Task: estimate the r2SCAN+SOC result for trigonal TiTa2Mo6 (10-10) [P-31m] (13.3 Å film).
Answer: work function φ 4.6 eV

Task: estimate the GAM result for orthorhombic Hf3NbCN2 (010) [Imm2] (9.0 Å film).
Answer: work function φ 3.1 eV

Task: estimate the HSE06 result for cubic MgAgCuIn (110) [F-43m] (9.2 Å film) (remark: doubtful: the cells may differ in a second way, such as a distortion that only some of them made, so their differences needn't come from the stated change).
Answer: work function φ 4.2 eV

Q: What does PBEsol give for tetragonal Ti2W (110) [I4/mmm] (13.5 Å film)?
A: The work function φ is 4.6 eV.

Task: estimate the LDA result for monoclinic AgMnO2 (100) [C2/m] (10.7 Å film) (remark: not the ground state).
Answer: work function φ 4.9 eV

Q: What does HSE06 give for the (100) surface of Ta3V2C5 [C2/m] (4.4 Å film)?
A: The work function φ is 4.3 eV.

Q: What does PBEsol give for rhombohedral HfTa2Nb2 (0001) [R-3m] (9.5 Å film)?
A: The work function φ is 4.1 eV.

Task: estimate the PBEsol result for orthorhombic Pt3Ni (110) [Pmmm] (4.4 Å film).
Answer: work function φ 5.6 eV